First-principles data

compound & symmetry & system & functional & vacuum work function [eV] \\
\hline
BaAl₄(101) & I4/mmm & terminated by Ba over Al & r2SCAN meta-GGA & 1.78 \\
ThMg2 & Fd-3m & (110) surface, ending in half a plane of Mg over ThMg & r2SCAN meta-GGA & 3.61 \\
URhIn(11-21) & P-62m & terminated by a half layer of RhIn over 2 Rh & r2SCAN meta-GGA & 3.73 \\
BaPd₂P₄(110) & I4/mmm & terminated by 2 P over 2 Pd & r2SCAN meta-GGA & 5.29 \\
TlCu₆S₄(102) & I4/mmm & terminated by TlCu₂ over S & r2SCAN meta-GGA & 4.53 \\
Zr₂ZnN(010) & Cmcm & terminated by Zn over Zr & r2SCAN meta-GGA & 4.67 \\
Ti2MnCoRh2Ga2 & P-4m2 & (001) surface, ending in MnRh over TiGa & r2SCAN meta-GGA & 4.07 \\
Bi₃TiO₇(110) & C222₁ & terminated by a half layer of O over O and O & r2SCAN meta-GGA & 5.16 \\
YZr₄N₄(310) & I4/m & terminated by YZr₄N₄ over YZr₄N₄ & r2SCAN meta-GGA & 2.73 \\
BaPd₃Sn₂(0001) & P6mm & terminated by a half layer of Sn over Ba & r2SCAN meta-GGA & 3.21 \\
HgGeTe & P3m1 & (10-10) surface, ending in Hg over Ge & r2SCAN+rVV10 & 4.26 \\
Hf5S8 & C2/m & (20-1) surface, ending in 4 S over 4 Hf & r2SCAN meta-GGA & 5.07 \\
Cu₂MnGaS₄(101) & I-42m & terminated by a half layer of S over Mn & r2SCAN meta-GGA & 5.50 \\
Sc₂Al(0001) & P6₃/mmc & terminated by a half layer of Sc over ScAl & r2SCAN meta-GGA & 2.98 \\
Sr₃Cd₈Ge₄(001) & I4/mmm & terminated by Cd over 2 Cd & r2SCAN meta-GGA & 3.50 \\
ErIrSn(11-21) & P-62m & terminated by 2 Ir over 2 Er & r2SCAN meta-GGA & 3.95 \\
Ca₅Bi₃O(100) & I4/mcm & terminated by Ca₂Bi over CaBiO & r2SCAN+rVV10 & 2.69 \\
LaZnIn₅(112) & P4/mmm & terminated by 2 In over LaZnIn & r2SCAN meta-GGA & 3.83 \\
GdAl₂Si₂(10-10) & P-3m1 & terminated by Gd over AlSi & r2SCAN meta-GGA & 2.65 \\
LaRhC2 & P41 & (001) surface, ending in half a plane of La over C & r2SCAN meta-GGA & 2.32 \\
ErMn₂Si₂(101) & I4/mmm & terminated by Er over Mn & r2SCAN meta-GGA & 3.08 \\
Mn₄Al₁₃Si₄(111) & F-43m & terminated by Mn over 3 Al & r2SCAN meta-GGA & 4.41 \\
LuNb₆Cl₁₈(10-11) & R-3 & terminated by Cl over Lu & r2SCAN+rVV10 & 5.54 \\
ErCu₄Au(100) & F-43m & terminated by 2 Cu over Au & r2SCAN meta-GGA & 4.21 \\